Ti₅SiSb₃ (space group P6₃/mcm, no. 193) | r2SCAN | atomic volume 18 A^3/atom
Zn₂Zr₇N₁₀ (space group C2/m, no. 12) | r2SCAN | magnetization M 0.0 Bohr magnetons per atom
Hf4Mn7Bi4 (space group P-3m1) | r2SCAN | bulk modulus B 42 GPa
SnV2Br6 (space group P312) | HSE06 | computed bandgap 3.1 eV
Zr₃In₂N₂ (space group P6₃/mmc, no. 194) | r2SCAN | heat of formation -1.2 eV atom⁻¹
(101̄0) ScHfBi₂ surface (space group P3̄m1, no. 164) | r2SCAN | adsorption energy of intact NH₃ (r²SCAN) -1.21 eV
Yb2Si5N8 (space group Cc) | r2SCAN | magnetization M 0.0 Bohr magnetons per atom
Cs₃Pd₂ (space group R3̄, no. 148) | r2SCAN | atomic volume 44 A^3/atom
(001) Mo₃NiB₃ surface (space group Cmcm, no. 63), NSP calculation | r2SCAN | work function φ 4.7 eV
AcGaN₂ (space group P4/nmm, no. 129) | HSE06 | computed direct band gap 1.66 eV | computed band-gap energy (incl. SOC) 0.55 eV
ScV₂N (space group P4/nmm, no. 129) | r2SCAN | largest atom-resolved magnetic moment 1.22 Bohr magnetons | saturation magnetization 0.00 T | abs((N_↑ − N_↓)/(N_↑ + N_↓)) at E_F 0.00 %
Hf3As2 (space group Pnma) | r2SCAN | magnetization M 0.0 Bohr magnetons per atom
PtSn4 (space group P3121) | r2SCAN | theoretical density 9.17 g/cc | E_hull (compound itself excluded from the hull) 81 meV per atom | E_coh per atom 3.93 eV atom⁻¹ | DOS at the Fermi level 0.26 per eV per atom
La₂TbAu₂As₄ (space group C2/m, no. 12), NSP calculation | r2SCAN | heat of formation -1.2 eV atom⁻¹
Mn₄Pd₉In₃ (space group I4/mmm, no. 139) | r2SCAN | magnetization M 0.0 Bohr magnetons per atom
BaYHf₂N₄ (space group R3̄m, no. 166) | r2SCAN | heat of formation -1.7 eV atom⁻¹
Ca₄ZnO₅ (space group I4/m, no. 87) | r2SCAN | theoretical density 3.92 g/cc | E_hull (compound itself excluded from the hull) 65 meV per atom | E_coh per atom 5.24 eV atom⁻¹
BaNbF₇ (space group Pa3̄, no. 205) | r2SCAN | bulk modulus B 53 GPa
Be₂GaPN₄ (space group Pmn2₁, no. 31) | HSE06 | computed bandgap 6.2 eV
Ni₃Si₂ (space group Pnma, no. 62) | PBEsol | G 85 GPa | E-modulus 223 GPa [experiment: Ni3Si2 (Cmc21): Young's modulus 166.77 GPa]
Sn₆As₄OS (space group Pm, no. 6) | r2SCAN | theoretical density 6.05 g/cc | E_hull (compound itself excluded from the hull) 135 meV per atom | E_coh per atom 3.30 eV atom⁻¹ | DOS at the Fermi level 0.28 per eV per atom
Hg₄Ti₆Ta₄O₂₅ (space group C2, no. 5) | r2SCAN+U | atomic volume 13 A^3/atom
olivine-type Ca₂SiS₄, Na atom occupying a Ca lattice site (Na_Ca) | r2SCAN+rVV10, against HSE06's band edges | depth of the impurity acceptor level above the top of the valence band 0.97 eV | deepest defect energy level (above the VBM or below the CBM, whichever is closer) 0.97 eV
(170) ScWB₃ surface (space group Cmcm, no. 63) | r2SCAN | work function φ 4.3 eV